Calculated properties

| formula | symmetry | theory | remark | formation energy from the elements [eV/atom] | lab value |
|---|---|---|---|---|---|
| MgCr₃VTe₈ | R3m, no. 160 | PBEsol | - | -0.24 | - |
| In₄GaAsSb₄ | Imm2, no. 44 | r2SCAN | - | -0.25 | - |
| Pb7S6Te | R-3m | MS-PBEl | doubtful: it includes the strain energy of another functional's geometry | -0.43 | - |
| SrNbAsO₂ | P4/mmm, no. 123 | r2SCAN | - | -2.07 | - |
| Pd₇Al₃ | C2/m, no. 12 | r²SCAN+SOC | doubtful: it includes the strain energy of another functional's geometry | -0.76 | - |
| RbSO4F | P-1 | PBEsol+D3 | doubtful: it includes the strain energy of another functional's geometry | -1.47 | - |
| La12Zn3Al | P4/mmm | LDA | doubtful: it includes the strain energy of another functional's geometry | -0.08 | - |
| Y4Ni4Ga | C2/m | r2SCAN | - | -0.48 | - |
| PtAgCu6 | P4/mmm | r²SCAN+SOC | - | -0.03 | - |
| Sc₈B₂N₂Se₃S | C2/m, no. 12 | r2SCAN | - | -1.59 | - |
| SrRh₄P₃ | P4/mmm, no. 123 | MS-PBEl | - | -0.86 | - |
| antimony(III) oxide | R-3c, no. 167 | PBEsol | - | -1.22 | Sb2O3 (phase not stated): formation enthalpy -164.9 kcal/mol (298 K) |
| Pt₅InGe | P4/mmm, no. 123 | PBEsol | - | -0.40 | - |
| strontium nickelate | P6₃mc, no. 186 | LDA | doubtful: it includes the strain energy of another functional's geometry | -1.99 | - |
| TaV₅C₄ | P4/m, no. 83 | BLYP | doubtful: it includes the strain energy of another functional's geometry | -0.28 | - |
| Ni₃In₂ | P-3m1, no. 164 | WC | - | -0.04 | - |
| Ba₂Zr₂N₅ | P4/mmm, no. 123 | MACE-MPA-0 (machine-learned potential) | - | -0.74 | - |
| HfV₂In | P4/mmm, no. 123 | RPA@r²SCAN | not the ground state; doubtful | 0.08 | - |
| In₂AsSb | F-43m, no. 216 | r2SCAN | - | -0.29 | - |
| TaMoCo₆ | I4mm, no. 107 | r2SCAN | - | 0.08 | - |
| Ti₃S₅Te | P31m, no. 157 | LAK | doubtful: it includes the strain energy of another functional's geometry | -1.36 | - |
| CaZnTi4O8 | Amm2 | PBEsol | - | -2.78 | - |
| FeCo₂Ni₂ | R3m, no. 160 | PBEsol | - | 0.03 | - |
| BaFe₂Sb₄O₁₄ | C2/c, no. 15 | rev-vdW-DF2 | doubtful: it includes the strain energy of another functional's geometry | -1.42 | - |
| BeHgGe₂P₄ | Aem2, no. 39 | PET-MAD-S 1.6 (machine-learned potential) | - | -0.12 | - |
| BaAu₂ | P6/mmm, no. 191 | PET-OMAD-S (machine-learned potential) | - | -0.64 | - |
| RhNi₇ | Fm-3m, no. 225 | r2SCAN | - | 0.01 | - |
| SbGaS₂Se | Cm, no. 8 | LDA | doubtful: it includes the strain energy of another functional's geometry | -0.34 | - |
| TiPt₃Zn₂ | P4/mmm, no. 123 | PET-MAD-S 1.6 (machine-learned potential) | - | -0.79 | - |
| Al₂TeSe | P-6m2, no. 187 | rev-vdW-DF2 | - | -0.54 | - |
| Mn₄Fe₂PbGa | P-4m2, no. 115 | r2SCAN | not the ground state; doubtful: it includes the strain energy of another functional's geometry | 0.26 | - |
| BaMgSbH | P4/nmm | PBEsol+D3 | - | -0.85 | - |